Computed values

We ran a collision-limit estimate on ωB97M(2)//PBE0-D3(BJ) with Lindemann falloff on the gas-phase reaction AlHI2 → AlI2 + H (remark: not checked against measurements) and found that its log k upper limit (base 10, k in s⁻¹) at 300 °C and 100 Pa N2 is -17.6.
When CH2C on O-precovered Ir(111) (7.8 O/nm²) (A = 1.03 nm²) is calculated with rev-vdW-DF2, the q_Bader(ads) is -0.24 e, the ΔWF on adsorption is -0.35 eV and the top harmonic vibrational frequency of the adsorbed species is 3093 1/cm.
When the decomposition Ir(CH2CHCH2)3* → Ir(CH2CHCH2)2(CH2CHCH)* + H* over Si-terminated IrSi(011), indexed with b < a < c is calculated with RPBE//rev-vdW-DF2, the activation barrier relative to the adsorbed reactant is 1.16 eV and the transition-state energy relative to the gas-phase reactant is 0.50 eV.
We ran ωB97M-V//ωB97X-D3(BJ) on the gas-phase dissociation MoCl3(OiPr) → MoCl3 + OiPr (remark: not checked against measurements) and found that its dissociation energy at 0 K is 3.34 eV.
When polar orthorhombic ZrO2 (No. 29) with La on 6.25% of cation sites, filling adjacent cation planes perpendicular to the b axis one after another, and compensating vacancies on 1.56% of O sites (Zr30La2O63 cell at zero stress, most favorable ferroelectric switching path found without constraints in 32 formula units) is calculated with GGA-PBEsol (remark: not checked against measurements), the ΔEsw (switching barrier) is 29.4 meV per formula unit.
We ran optB88-vdW//r2SCAN+rVV10 on a full inhibitor layer of pivalic acid (bound by tBuCOOH → C5H9O* + O* + ½ H2) on bare Mo(110) (1.54 nm² cell, 2.6 molecules per nm²) (remark: r2SCAN+rVV10 missed its lab check on layers' densities and losses; the first product reacted further) and found that its reaction energy per molecule, averaged over the layer is -3.87 eV and its reaction energy for re-adsorption of the most weakly bound molecule is -3.65 eV.
We ran ωB97M-V without VV10//ωB97X-D3(BJ) on gaseous NOI (name: iodooxonitrogen) (remark: not checked against measurements) and found that its α_iso (static, electronic) is 8.47 Å³.
When the reaction SiH4(g) + Cl* → H* + SiH3Cl(g) (exchange with a surface group; the two bonds swap partners) at a surface Ge atom next to Si on Cl-covered Si(001)-2×1 (2.36 nm² cell) is calculated with r2SCAN+rVV10 (remark: not checked against measurements; other bonds change too), the forward reaction barrier from the adsorbed state is 1.36 eV, the energy of the transition state above the separated reactants is 1.23 eV and the reverse barrier height with respect to the products in their adsorbed state is 1.37 eV.
We ran PBE0-D3(BJ)//ωB97X-D3(BJ) on gaseous ScCl2Br (name: bromodichloroscandium) (remark: not checked against measurements) and found that its vertical ionization energy is 10.74 eV, its adiabatic ionization energy (AIE) is 10.30 eV, its vertical EA is 1.69 eV, its adiabatic electron affinity (EA_a) is 1.92 eV and its first VDE of the corresponding monoanion is 2.20 eV.
When the gas-phase reaction Mg(OiPr)2 + H2O → Mg(OH)(OiPr) + iPrOH is calculated with PBE0-D3(BJ), the absolute value of the TS imaginary frequency is 808 1/cm, the O···H separation in the TS structure for the bond undergoing scission is 1.192 angstrom, the Mg···O separation in the TS structure for the bond undergoing scission is 1.933 angstrom, the d(O-H) of the forming bond in the transition state is 1.238 angstrom and the d(Mg-O) of the forming bond in the transition state is 1.964 angstrom.
We ran optB88-vdW//rev-vdW-DF2 on the step in which adsorbed RuOF4 and adsorbed B react to give adsorbed RuOF3 and adsorbed BF on Ru(0001) (remark: this method puts whole depositions too far uphill) and found that its energy change of the surface reaction, each species adsorbed on its own is -1.76 eV.
When an ordinary silicon-silicon bond near the boundary between nitridated SiO2 and the Si(001) surface (1.2 Å into the Si from interface 1, total charge 0, reaction: Si-Si + H2S → Si-SH + H-Si) is calculated with HSE06 + transition-state theory with a kT/h prefactor (remark: one path at one site in one model; not checked against measurements), the lg(kf/s⁻¹), ZPE-corrected, at 125 °C is -12.4, the lg(kf/s⁻¹), ZPE-corrected, at 400 °C is -1.8, the decadic logarithm of the ZPVE-corrected rate constant of the reverse reaction in s⁻¹ at 125 °C is 0.1 and the decadic logarithm of the ZPVE-corrected rate constant of the reverse reaction in s⁻¹ at 400 °C is 5.6.
When the gas-phase dissociative ionization e⁻ + GaOI → GaI + O⁺ + 2 e⁻ is calculated with ωB97M-V//ωB97X-D3(BJ) (remark: not checked against measurements), the thermodynamic threshold energy at 0 K is 16.84 eV.
When the Y_{Al} defect in monoclinic Al7BN8 [Cm] (chemically ordered alloy, 4b position with a first shell of 4 N at a mean radius of 1.90 Å, each μ fixed at its elemental-phase value) is calculated with rev-vdW-DF2 with HSE06 band edges (remark: not converged with the cell's size; not checked against measurements), the defect formation energy with EF halfway between the VBM and CBM is 1.48 eV and the equilibrium charge state for a mid-gap Fermi level is 0.00 e.
When an O atom (bonded to 2 Ga and 1 Zn at 1.88 to 1.97 Å) in amorphous InGaZnO4 with a low mass density of 5.53 g cm⁻³ (quenched sample no. 4, free of defects) is calculated with HSE06 on r2SCAN geometries (remark: such values missed their lab check; a learned potential made the glass), the nuclear quadrupole coupling constant C_Q of ¹⁷O is 5.58 MHz.
When the aqueous cleavage of the Si-O bond of Si(NH2)2(OH)-OSiH3 (a cluster model of silicon oxynitride) by water (3 further explicit waters, in pure water, associative path) is calculated with LC-ωPBE-D3(BJ)/SMD//B3LYP-D4 (remark: this method missed its lab check), the Gibbs free energy change for forming the third intermediate (adduct) from the isolated reactants at 25 °C is -28.7 kJ/mol, the free energy of the Si–O bond-breaking transition state TS4 relative to the isolated reactants at 25 °C is 30.4 kJ/mol and the ΔG(separated reactants → product complex) at 25 °C is -21.1 kJ/mol.
We ran LAK ΔSCF on r2SCAN geometries on a Ti atom (bonded to 1 O at 1.95 Å, 4 N at 2.04 to 2.26 Å and 1 C at 2.08 Å; bonded to the added C; in the electrode's outer plane) at C on N's site (in the electrode's outer plane) in a stack of monoclinic HfO2(010) slab contacted on both sides by TiN(001), with a surplus of 3.7 O atoms nm⁻² (remark: atoms' shifts narrowly missed their lab check; one small model of the interface) and found that its Ti 2p3/2 BE (vs. EF, calibrated to one measured line) is 455.71 eV and its ΔEB(Ti 2p) relative to the electrode-interior average without the defect is 0.87 eV.
We ran r²SCAN on an As dangling bond (backed by one As, one Ga and one In) with S in place of the As near the interface of Al2O3 on As-terminated In0.5Ga0.5As(001) (distance from interface 1 0.9 Å, within In0.5Ga0.5As, upper (001) face ending in As and adjoining Al2O3) (remark: one site in one model; one charge is only metastable; the same calculation in HSE06 missed its lab check) and found that its (0/-1) charge transition level above the VBM of In0.5Ga0.5As is 0.46 eV.
When the gas-phase dissociative ionization e⁻ + GeMe3F → GeMe2F⁺ + CH3 + 2 e⁻ is calculated with ωB97M-V//ωB97X-D3(BJ) (remark: not checked against measurements), the thermodynamic threshold energy at 0 K is 10.46 eV.
We ran PBEsol + Landauer transport on the Σ13 (320) twin boundary in B20 CoSi (remark: the same calculation in r2SCAN missed its lab check on pure metals' clean boundaries; sensitive to the cell, as the crystal has few channels; its magnetic state is unsure) and found that its Sharvin-corrected specific resistance is 47.6 fΩ m², its mean probability of electron backscattering at the interface is 78.2 % and its Landauer–Büttiker conductance per unit area is 0.01643 ×10¹⁵ S/m².
When a C atom (bonded to 2 H, C and B; one of 3 alike) of gaseous triethylborane (BEt3) (isolated molecule) is calculated with r2SCAN ΔSCF on r2SCAN+rVV10 geometries, the carbon 1s ionisation energy referred to the vacuum level and calibrated against one measured line is 289.77 eV, the C 1s BE shift from C with 4 bonded H neighbors in CH4 vapor is -1.07 eV, the initial-state C 1s chemical shift referenced to C bonded to 4 H atoms in the free CH4 molecule is -0.18 eV and the screening contribution to the C 1s binding energy shift with respect to C bound to 4 H atoms in gaseous CH4 is -0.89 eV.
We ran r²SCAN on a Si dangling bond (backed by two Si and one O) with B in place of the Si near the interface of HfO2 on Si(001) (0.5 Å into the Si from interface 1, the upper (001) face of Si against HfO2) (remark: one site in one model; shallow levels aren't counted) and found that its thermodynamically stable charge state across the entire band gap of Si is 0.00 e.
We ran r²SCAN on the Va_{Ga}–H_{i} pair in CuAu-I ordered In0.5Ga0.5As [P-4m2] (alternating In and Ga (001) planes (real alloy largely random), charge state -2) (remark: such values missed their lab check, which had only other elements; one k-point can split like atoms by about 0.3 eV) and found that its initial-state Ga 2p BE shift vs. pristine bulk (one atom, 3.7 Å from defect center) is -0.40 eV, its In 3d ΔBE (initial state, defective minus perfect crystal, 2-atom average at 3.7 Å from the defect center) is -0.31 eV, its In 3d ΔBE (initial state, defective minus perfect crystal, 2-atom average at 4.0 Å from the defect center) is -0.51 eV, its Ga 2p ΔBE (initial state, defective minus perfect crystal, 2-atom average at 4.2 Å from the defect center) is -0.62 eV, its In 3d ΔBE (initial state, defective minus perfect crystal, 2-atom average at 4.2 Å from the defect center) is -0.53 eV and its In 3d ΔBE (initial state, defective minus perfect crystal, 2-atom average at 4.6 Å from the defect center) is -0.53 eV.
We ran scalar-relativistic MP2 on a pair of neutral Cu and Lu atoms in vacuum (lowest state found, E(AB) − E(A) − E(B)) (remark: not checked against measurements; less sure, as one determinant describes the pair poorly) and found that its interaction energy ΔE_int at 1.4 Å is 19.02 eV.
We ran HSE06 on r2SCAN geometries on an O atom (bonded to 1 In, 1 Ga and 1 Zn at 1.88 to 2.12 Å) in amorphous phase of In-Ga-Zn-O with 3:1:1 cation stoichiometry (quenched sample no. 1, free of defects) (remark: such values missed their lab check; a learned potential made the glass) and found that its nuclear quadrupole coupling constant C_Q of ¹⁷O is 6.01 MHz.
We ran HSE06 on r2SCAN geometries on an In atom (neighbours O at 2.11, 2.18, 2.24, 2.25 and 2.29 Å; H at 1.87 Å; nearest metal In at 3.07 Å; 1.87 Å from the defect) at an O vacancy holding two H (charge +2; as one H on metal and a hydroxyl; the missing O was bonded to 3 In; nearest metals In at 2.0 Å, In at 2.3 Å, In at 2.6 Å, In at 2.9 Å and In at 3.3 Å) in amorphous phase of In-Ga-Zn-O with 5:1:6 cation stoichiometry (remark: such values missed their lab check, which had only other elements; a learned potential made the glass) and found that its C_Q(¹¹⁵In) is 190 MHz and its electric-field-gradient (EFG) asymmetry η is 0.43.
We ran r2SCAN ΔSCF on r2SCAN+rVV10 geometries on a surface Hf atom (bonded to 6 O, and to N of the adsorbate; 0.8 Å below the adsorbate-free surface's top heavy atom) beside intact adsorbed SiMe2(NMe2)2 on bare monoclinic HfO2(-111) (coverage 0.76 per nm²) (remark: its lab check passed, but had no case like this; at best metastable, as a reacted form is lower; less sure for a transition metal in a compound) and found that its Hf 4f7/2 binding energy shift relative to the substrate peak is -0.13 eV, its Hf 4f7/2 BE shift from the substrate line (initial-state part only) is -0.17 eV and its Hf 4f7/2 final-state shift vs. the substrate line is 0.04 eV.
When a Zn atom (bonded to 4 O; 3.77 Å from the defect) at interstitial H (charge +1; as a hydroxyl; nearest metals Zn at 2.5 Å, Zn at 2.7 Å, Zn at 2.8 Å, Ga at 2.8 Å and Ga at 3.1 Å) in amorphous gallium zinc oxide with an atomic Ga:Zn ratio of 1:2 is calculated with r²SCAN (remark: not checked against measurements; a learned potential made the glass; includes a lasting rearrangement of the glass; without the cell's charged background, about 0.2 eV higher per unit of positive charge; with the core hole its sign may differ), the initial-state Zn 1s core-level binding energy shift relative to the Zn average in the defect-free film is -0.01 eV and the initial-state Zn 1s core-level binding energy shift relative to the same atom in the defect-free structure is 0.02 eV.
When SiHN(CH3)2(ads) → N(CH3)2(ads) + SiH(ads) on Mo5Si3(110) with Si termination is calculated with optB88-vdW//rev-vdW-DF2 (remark: the same calculation in rev-vdW-DF2 missed its lab check), the activation barrier relative to the adsorbed reactant is 1.00 eV.
When Ruddlesden-Popper Sr2TiO4 with 2 Zr for Ti in 4 formula units (lowest arrangement found, stress-free, space group P21/c, the ideal Ruddlesden-Popper cell's axes a ≤ b) is calculated with PBEsol on r2SCAN+rVV10 geometries (remark: not checked against measurements), the mean Born dynamical charge of strontium in the a direction is 2.36 e, the ⟨Z*bb⟩ of Sr is 2.36 e, the average dynamical effective charge of strontium in the c direction is 2.71 e, the mean Born dynamical charge of zirconium in the a direction is 6.37 e, the ⟨Z*bb⟩ of Zr is 6.37 e and the average dynamical effective charge of zirconium in the c direction is 4.95 e.
We ran transition-state theory on HSE06-D3(BJ)//r2SCAN+rVV10 on the reaction NH3(g) + C2H5* → NH2* + C2H6(g) (exchange with a surface group; the molecule's H atom bonds to the surface group's C atom, and the rest of the molecule stays on the surface) at a surface Ga atom on otherwise clean GaN(11-20) (a neighbouring N bears H, 1.14 nm² cell) (remark: not checked against measurements) and found that its log10 r (r in s⁻¹ per free site), from the gas phase at 1 Torr and 700 °C is -0.1, its log10 r (r in s⁻¹ per free site), from the gas phase at 1 Torr and 900 °C is 0.4, its log10 r (r in s⁻¹ per free site), from the gas phase at 1 Torr and 1100 °C is 0.7, its log10(k/s⁻¹) from the adsorbed state at 700 °C is 3.5, its log10(k/s⁻¹) from the adsorbed state at 900 °C is 5.1 and its log10(k/s⁻¹) from the adsorbed state at 1100 °C is 6.2.
When hexagonal SrAg5 [P6/mmm] is calculated with PBEsol + Boltzmann transport (remark: the same calculation in r2SCAN missed its lab check), the ρph along the a axis at 373 K is 11.3 μΩ-cm, the c-axis phonon-limited resistivity at 373 K is 5.64 μΩ-cm and the direction-averaged phonon-limited resistivity at 373 K is 8.46 μΩ-cm.